CaNiCoF6 [P42nm]; HSE06; calculated least direct gap 5.29 eV
Tb₂Ni₂Sn [Immm, no. 71]; r2SCAN (remark: metallic, and in good metals electrons carry most of the heat); bulk over shear modulus 3.02; longitudinal sound speed 3.87 km/s; transverse sound speed 1.86 km/s; mean sound speed 2.09 km/s; Debye temperature 230 K; minimum lattice thermal conductivity 0.58 W/(m K)
Y₂ReC₂ [Pnma, no. 62]; r2SCAN; states at the Fermi level 0.38 per eV per atom
CdGa₂Br₆ [C2/c, no. 15]; r2SCAN+rVV10; electron density of states mass 1.5 m_e; effective density of conduction states at 300 K 4.5e+19 per cm³; distance to the next conduction band 0.35 eV; hole mass 2.2 m_e; hole density of states mass 4.0 m_e; effective density of valence states at 300 K 2e+20 per cm³